Simulation summary

1. Al₂Sc₂Y₃N₇ [R3m], (0001)-plane biaxial strain: -1.5%, cell clamped out of plane: PBE mean distance to the closest neighbouring atom 2.242 angstrom, shortest bond length from Y to its first coordination sphere 2.348 angstrom, largest Y–ligand distance in the first coordination shell 2.358 angstrom